Computed values

[vdW-DF3-opt2] orthorhombic ordered W0.5Mo0.5SSe (Pmc21), atomically thin sheet, number of layers: 1: EA = 4.17 eV
[HSEsol] tetragonal MgLiBN2 (I-4m2), (100) surface, 3.8 Å thick: EA = 1.87 eV
[DFT (r2SCAN)] AuCsTe, (001)-oriented slab, ca. 14 Å thick, outermost cesium exchanged for potassium: EA = 2.59 eV
[HISS] trigonal Sn3Pb3S2Se4 (P-3m1), (10-10) surface, 10.9 Å thick: EA = 4.02 eV